When grain boundary diffusion of Y along the Σ5 (210)[001] symmetric tilt grain boundary in fcc Rh is calculated with DFT-PBEsol (remark: the same calculation in r2SCAN missed its lab check), the relative energy of substitutional Y, referenced to the most stable Y state there is 0.53 eV, the relative stability of the Y_Rh–V_Rh pair (energy above the most stable Y state there) is 0.00 eV and the ΔE_int for Y (interstitial or interstitialcy, relative to the most stable Y state there) is 1.61 eV.
When the reaction Ir(MeCp)(cod)* → Ir(cyclo[CCH2CH2CHCHCH2CH2CH])(MeCp)* + H* on Ir(111) precovered with 5.0 O per nm² (1.61 nm² cell, cod: 1,5-cyclooctadiene) is calculated with RPBE//rev-vdW-DF2 (remark: the reactant is unbound in this method, so this means little), the activation barrier relative to the adsorbed reactant is 1.36 eV.
We ran hybrid DFT (HSE06) on a Ga-site vacancy close to the SiO2/GaN(1-100) interface (depth 3.4 Å in GaN from interface 2, 4 N nearest neighbours) (remark: one site in one model) and found that its M_tot (spin) for charge state 0 is 3 μB, its minimum N–N distance across the vacancy (q = 0) is 3.39 Å and its Hirshfeld spin moment of the N atom carrying the most spin, charge state 0 is 0.73 μB.
We ran r2SCAN+rVV10//rev-vdW-DF2 on the reaction CN* → C* + N* on Mo(321) precovered with 9.0 C per nm² (1.11 nm² cell) (remark: the same calculation in rev-vdW-DF2 missed its lab check on clean surfaces' barriers; the surface itself rearranges; the search may have missed a lower arrangement of the layer; may include a further rebuilding of the surface) and found that its activation barrier relative to the adsorbed reactant is 1.56 eV, its reverse activation barrier from the separately adsorbed products is 2.38 eV and its E_TS(covered) − E_TS(clean), both relative to the gas phase is 0.94 eV.